Ni5P3Y2 in Cmc2_1
functional: DFT (r2SCAN)
density of states at the Fermi level: 0.48 per eV per atom

InMgSc2 in Pmmm
functional: DFT (r2SCAN)
density of states at the Fermi level: 0.74 per eV per atom

O12Pu7 in R-3
functional: r2SCAN+U
density of states at the Fermi level: 0.83 per eV per atom

Ta6WRu3 in P21/m
functional: DFT (r2SCAN)
density of states at the Fermi level: 0.32 per eV per atom

Rh3SbY2 in P6_3/mmc
functional: DFT (r2SCAN)
density of states at the Fermi level: 0.45 per eV per atom

PaPuBr6 in C2/m
functional: r2SCAN+rVV10
density of states at the Fermi level: 0.48 per eV per atom

CePu2PN5 in I4/mcm
functional: DFT (r2SCAN)
density of states at the Fermi level: 0.49 per eV per atom

Cu5Ge2 in R3m
functional: DFT (r2SCAN)
density of states at the Fermi level: 0.30 per eV per atom

Ga3LaRh2 in Cmcm
functional: DFT (r2SCAN)
density of states at the Fermi level: 0.48 per eV per atom

Ga3In4Sr in P4/mmm
functional: DFT (r2SCAN)
density of states at the Fermi level: 0.29 per eV per atom

InNSc2Ti in P4/mmm
functional: DFT (r2SCAN)
density of states at the Fermi level: 0.42 per eV per atom

CuLaNiZn2 in Imm2
functional: DFT (r2SCAN)
density of states at the Fermi level: 0.49 per eV per atom

NiAsP in Pmn21
functional: DFT (r2SCAN)
density of states at the Fermi level: 0.31 per eV per atom

Hf3SiC in Cmcm
functional: DFT (r2SCAN)
density of states at the Fermi level: 0.47 per eV per atom

Ni8SnY3 in R3m
functional: DFT (r2SCAN)
density of states at the Fermi level: 0.80 per eV per atom

Nb2S4V in C2/m
functional: DFT (r2SCAN)
density of states at the Fermi level: 0.25 per eV per atom